DFT-PBEsol gives Mg3Pt2Al (space group Fd-3m) (r2SCAN structure) a Sharvin conductance per unit area through the (001) plane of 0.403 ×10¹⁵ S/m², a Sharvin conductance per unit area through the (110) plane of 0.420 ×10¹⁵ S/m² and a Sharvin conductance per unit area through the (111) plane of 0.407 ×10¹⁵ S/m². PBEsol ΔSCF on r²SCAN+rVV10 geometries predicts that a Si atom (bonded to 4 H, and to N of the surface) of intact adsorbed SiH4 on distorted cubic TaN(100) without adsorbates (coverage 0.65 per nm²) (remark: not checked against measurements; the thin slab distorts; the surface is metastable, as it has a lower form; the slab is probably too thin, so it may be 0.4 eV off; at best metastable, as a reacted form is lower) has a XPS chemical shift of Si 2p3/2 vs. Si bonded to 4 H in SiH$_{4}$(g) (adsorbate-free surface work function added) of -2.23 eV. one-shot HSE06 on r²SCAN+rVV10 orbitals and geometries gives a free-standing (111) film of 5 cation layers cut from rhombohedral (R3) HfO2 (indexed on a 5.1 × 5.1 × 5.1 Å cell, with 4 H2O taken up on each face per 44 Å² cell, faces named by its polarization as cut) (remark: not checked against measurements) a parent bulk phase energy with the monoclinic (P21/c) bulk set to zero of 211.0 meV per cation. r²SCAN + Boltzmann transport with a constant mean free path predicts that θ-dinickel silicide (space group P6$_{3}$/mmc) (r2SCAN structure) (remark: this method missed its lab check; the lattice has imaginary phonons at 295 K in one or more functionals) has a 295 K Hall concentration (unsigned, from the mean Hall coefficient) of 8.98 ×10²² cm⁻³ and a 295 K Hall mobility per nm of MFP of 0.857 cm²/Vs. DFT (r2SCAN) gives the antiphase boundary with (110) as its boundary plane in zinc telluride (space group F-43m) (after sliding sideways from the ideal structure, with 10×10²⁰ free holes per cm³) (remark: not checked against measurements) a planar fault energy of 978 mJ/m². r²SCAN + Landauer transport predicts that Si solute at the bcc Mo Σ7 (321)[-111] STGB (substituting for Mo, 1.08 solute atoms per nm²) (remark: this method missed its lab check on pure metals' clean boundaries; may not be converged) has a solute-induced increase in specific grain boundary resistance of 0.082 fΩ m², a specific resistance of 0.848 fΩ m², an average reflection probability R of 50.3 % and a Landauer conductance per unit area of 0.5928 ×10¹⁵ S/m². r²SCAN ΔSCF on r²SCAN+rVV10 geometries predicts that a C atom (bonded to 3 H and C) of intact adsorbed Si(nPr)Cl3 on bare Ru(0001) (coverage 0.99 per nm²) (remark: not checked against measurements; at best metastable, as a reacted form is lower) has a core-level C 1s binding-energy shift (relative to C bonded to 3 H and C in gaseous Si(nPr)Cl3, after adding the adsorbate-free surface's work function) of -1.19 eV, an initial-state part of the C 1s shift (relative to C bonded to 3 H and C in gaseous Si(nPr)Cl3, after adding the adsorbate-free surface's work function) of 0.79 eV and a final-state (screening) part of the C 1s shift (relative to C bonded to 3 H and C in gaseous Si(nPr)Cl3, after adding the adsorbate-free surface's work function) of -1.98 eV. DFT-PBEsol predicts that cation-deficient rocksalt GaN with 6.25% Zr and 2.08% compensating vacancies on the cation sublattice (stress-free, one quasi-random Ga44Zr3N48 cell) (remark: not checked against measurements) has a lattice constant a of 4.251 Å. HSE06 (relaxed in HSE06) predicts that an O vacancy in amorphous InGaZnO4 (cooled at 3 K/ps) (mean over samples, Fermi level at the conduction band minimum, against ½O2) (remark: a learned potential made the glass; not checked against measurements) has a formation plus migration energy for long-range diffusion, from the lowest-energy site, charge state +2 of 3.85 eV. DFT (r2SCAN) gives Cl substituting for Ni at the coincidence interface of NiAl(110) with bcc Ta(110) (one solute atom per 0.70 nm², matched at 2:3 surface cells, rotated by 0°, Ta strained by 0.1% and 0.1%) (remark: this method missed its lab check; an idealized interface, with no sites tried inside the Ta; the conductor would break within itself first) a solute-induced change in the work of separation per solute atom in the Rice-Wang model, solute on the NiAl side after fracture (negative = embrittling) of -3.23 eV and a solute effect on work of separation, ΔW$_{sep}$ per unit area, solute on the NiAl cleavage surface of -0.74 J m⁻². ωB97M-V//ωB97X-D3(BJ) predicts that electron-attachment-induced dissociation of gaseous CoF into Co⁻ and a neutral fluorine atom (remark: not checked against measurements; a ground state's spin is unsure; spin-contaminated) has a thermochemical onset at 0 K of 3.87 eV. RPBE ΔSCF on r²SCAN+rVV10 geometries gives a C atom (bonded to H, 2 C and Ru; one of 7 alike) of intact adsorbed Ru(EtCp)2 on uncovered (111) face of iridium (coverage 0.98 per nm²) (remark: its lab check passed, but had no case like this; partly dissociated, with a bond stretched by over 18%; at best metastable, as a reacted form is lower) a C 1s binding energy (referenced to the Fermi level, calibrated to one measured line) of 284.67 eV. LC-ωPBE-D3(BJ)/SMD//B3LYP-D4 gives the aqueous reaction H3PO4 + Ga(OH)2(OGa(OH)2(H2O))(H2O) → P(O)(OH)2(OGa(OH)2(H2O)) + Ga(OH)3(H2O) (undissociated molecules at 1 mol/L in pure water, no explicit solvent) (remark: checked against only a few measurements) a Δ$_{r}$G(25 °C) of 2.6 kJ mol⁻¹. r²SCAN + T-matrix and Boltzmann transport gives a hydrogen substitutional on oxygen ($\mathrm{H_{O}}$) in bixbyite diindium trioxide (space group Ia-3) (charge +1, no free-carrier scattering, 1e20 defects/cm³, 300 K, relaxation-time approximation) (remark: this method missed its lab check on dopants that give free carriers; the defect's scattering is probably a little low; rough, as an atom is too loosely held to be harmonic) a cut-off frequency below which phonon modes account for 50% of the lattice heat conduction of 1.2 THz and a MFP below which phonons contribute 50% of the lattice thermal conductivity of 170 nm. RPBE//r²SCAN+rVV10 predicts that the etch step (*Si)GeHF2 + H2O(g) → *SiH + GeHF2(OH)(g) (H2O breaking the last Ge-Si back bond) on Si(111), with one H on each top Si atom (1.15 nm² cell) (remark: r2SCAN+rVV10 missed its lab check on barriers) has a reaction barrier with respect to the adsorbed reactant of 1.82 eV, an energy of the transition state relative to the isolated reactants of 1.95 eV, a reverse activation barrier relative to the adsorbed products of 1.84 eV and a max_(i<j) (E$_{j}$ − E$_{i}$) along the reaction path, including desorption of 1.95 eV. r²SCAN on r²SCAN+rVV10 geometries predicts that a surface Co atom (bonded to H and 9 Co; level with the adsorbate-free surface's top heavy atom; one of 2 alike) beside reacted RuCp2 (split into C10H9Ru (on Co) and H (on Co)) on uncovered (0001) face of cobalt (coverage 1.19 per nm²) (remark: other products may be lower) has a Co Bader charge (ground state) of 0.07 e, a q$_{Bader}$(Co) with the core hole (hole charge included) of -0.06 e, a site-resolved Co spin moment in the electronic ground state of 1.83 μ_B and a Co local magnetic moment (spin part, with core hole) of 0.48 μ_B. DFT (r2SCAN) gives H migration by the interstitial mechanism in VSi2 (space group P6222) (at the highest saddle for diffusion along [001], H next to 1 V and 3 Si) a shortest hydrogen-vanadium distance of 1.65 Å, a shortest hydrogen-silicon distance of 1.71 Å, a separation of the hydrogen atom from the closest ideal H-neighboring silicon lattice site of 1.55 Å and a jump length λ of the hydrogen atom of 1.04 Å. LAK on r²SCAN geometries gives an O atom (bonded to 3 In and 1 Zn; 3.69 Å from the defect) at an O vacancy holding one H (charge -1; as H on metal; the missing O was bonded to 3 In and 1 Zn; nearest metals In at 1.7 Å, In at 2.0 Å, In at 2.3 Å, In at 3.5 Å and In at 3.9 Å) in In-Ga-Zn oxide (amorphous, 10:1:1 metal atomic ratio) (remark: such values missed their lab check; a learned potential made the glass; it may ionize in a larger cell; metals trap two of the electrons, and in HSE06 such forms are almost never as stable as charge +1) a ¹⁷O quadrupole coupling constant (C_Q) of 1.38 MHz. r²SCAN+rVV10 gives the reaction Hf(hfac)* + F* + Hhfac(g) → Hf(hfac)2* + HF(g) at a top Hf atom (originally bonded to already come out onto the surface, 6.3 Å from its site, and has 6 F) on fluorinated (-111)-oriented slab of monoclinic HfO$_{2}$ with 18.3 × 10¹⁴ fluorine atoms per cm² (in a rebuilt form of the surface, 1.31 nm² cell) (remark: not checked against measurements; crowded by its periodic images; the surface has many rebuilt forms, and lower ones may exist; the surface is metastable, as it has a lower form) a reaction energy of the ligand uptake step of -0.98 eV. r²SCAN+rVV10 gives a substrate-free ultrathin film of anatase-type TiO$_{2}$ (parent space group I41/amd, (001) orientation, 6 cation layers) (2×2 cell, with 1 H2O taken up on each face per 57 Å² cell) (remark: not checked against measurements) an effective CN in cation plane 1, numbered from the surface inward and averaged over both faces of 4.4, an effective CN in cation plane 2, numbered from the surface inward and averaged over both faces of 6.0 and an effective CN in cation plane 3, numbered from the surface inward and averaged over both faces of 6.0. DFT (r2SCAN) predicts that F segregant at the Ti-terminated Rh(111)/TiN(111) coincidence interface (most stable site, one solute atom per 1.00 nm², matched at 16:13 surface cells, rotated by 13.9°, TiN strained by -0.4% and -0.4%) (remark: an idealized interface, with no sites tried inside the TiN) has a shortest F-Ti distance from the solute of 1.97 Å, a shortest F-Rh distance from the solute of 2.45 Å, a shortest F-N distance from the solute of 2.46 Å, a Bader charge of the F solute of -0.80 e, a Hirshfeld magnetic moment on the F solute atom of 0.00 μ_B and a fluorine solute atomic volume from Voronoi analysis of 10.0 Å³. rev-vdW-DF2//r²SCAN+rVV10 gives the reaction Hf(NMe2)4 → Hf(NMe2)3* + NMe2* (Hf(NMe2)4 = tetrakis(dimethylamido)hafnium) at a full inhibitor layer of hexafluoroacetylacetone (enol) (bound by Hhfac → C5HO2F6* + ½ H2; 2.7 per nm²) on clean (111) facet of Cu (1.48 nm² cell) (remark: not checked against measurements; the inhibitors move aside, over an unknown barrier) an energy change of reaction from isolated reactants to adsorbed products of 1.32 eV. r²SCAN-D4//ωB97X-D3(BJ) predicts that the gas-phase dissociative ionization e⁻ + ZnCl2(NHMe2) → ZnCl(NHMe2) + Cl⁺ + 2 e⁻ (remark: not checked against measurements) has a thermochemical onset at 0 K of 17.66 eV. ωB97M-V//ωB97X-D3(BJ) gives the electron-induced dipolar dissociation of gaseous CHF$_{2}$O into H⁻ and COF$_{2}$⁺ (parent molecule: difluoromethoxy radical) (remark: not checked against measurements) a thermochemical onset at 0 K of 12.26 eV. HSE06 on r²SCAN geometries gives a Ga atom (bonded to 5 O; 3.68 Å from the defect) at an O vacancy (charge 0; the missing O was bonded to 4 Ga; nearest metals Ga at 1.4 Å, Ga at 2.0 Å, Ga at 2.1 Å, Ga at 2.2 Å and Ga at 3.4 Å) in amorphous Ga2O3 (remark: such values missed their lab check; a learned potential made the glass) a ⁷¹Ga NMR quadrupolar coupling parameter C_Q of -13.4 MHz. optB88-vdW//rev-vdW-DF2 predicts that the reaction Pt(CH3C(O)CHC(CH2)O)* → Pt* + CH3C(O)CHC(CH2)O* on Si-terminated PtSi(011) (axes b < a < c) (remark: this method puts whole depositions too far uphill) has a ΔE of reaction with adsorbates at infinite separation of -0.16 eV. r²SCAN+rVV10 predicts that β-Si$_{3}$N$_{4}$(0001) bearing 6.0 NH$_{2}$ and 6.0 NH per nm², following the adsorption of 4.0 HCl per nm² (1.50 nm² cell) (remark: from a provisional projection) has a mean ICOHP for H-N pairs where the added H binds to 1 N of -8.43 eV and a mean H-N bond order (ICOBI) for added H bonded to 1 N of 0.76. PW6B95-D3(BJ)//ωB97X-D3(BJ) predicts that an intermediate of the gas-phase ligand exchange Hf(N(CH3)2)4 + BH3 → HfH(N(CH3)2)3 + BH2N(CH3)2 (singlet, with both the old and the new bonds) (remark: not checked against measurements) has a H$_{rel}$ (298 K, separated reactants as zero) of -219.6 kJ mol⁻¹. DFT (r2SCAN) predicts that Hf substituting for Zr at the I2 intrinsic stacking fault on (0001) in zirconium (space group P6$_{3}$/mmc) has a d$_{NN}$(Hf), site closest to fault plane of 3.177 Å, a distance between Hf and its closest neighboring atom, far from the fault of 3.171 Å and a V$_{rel}$ (far from the fault) of -1.1 Å³. DD-RSH-CAM predicts that an interstitial magnesium atom ($\mathrm{Mg_{i}}$) in Al$_{2}$SbAs (space group P-4m2) (an ordered alloy) (remark: a lower state may be missing; spin-orbit coupling matters here, and is left out; a less sure level; may be too deep; a charge may not be stable; this method missed its lab check) has a transition level ε(+1/+2) measured from the VBM of 1.10 eV, a transition level ε(+1/+2) measured down from the CBM of 0.34 eV, a transition level ε(0/+1) measured from the VBM of 1.31 eV and a transition level ε(0/+1) measured down from the CBM of 0.14 eV. rev-vdW-DF2//r²SCAN+rVV10 gives atomic F adsorbed on a free monolayer of MoS2, with one top S in 16 missing (coverage 0.72 per nm²) (remark: not checked against measurements) a binding energy to the surface (negative if bound) of -4.44 eV and a binding energy relative to ½ F$_{2}$ (negative = more stable than ½ F$_{2}$) of -3.26 eV. LDA on PBEsol geometries gives Al randomly substituted for Ti in titanium trialuminide (space group I4/mmm) (D022 structure, 3.1 per 100 lattice sites, or 12% of the Ti sites) a Fermi-level DOS per atom of 0.45 states/(eV atom).